Simulation summary

[scalar-relativistic r2SCAN] free pair of neutral sulfur and potassium atoms, state: lowest found, ratio: interaction energy / unscreened nuclear repulsion energy (remark: not checked against measurements): screening function (0.15 Å apart) = 0.366, screening function (0.2 Å apart) = 0.280, screening function (0.25 Å apart) = 0.223, screening function (0.3 Å apart) = 0.185, screening function (0.35 Å apart) = 0.150, screening function (0.4 Å apart) = 0.121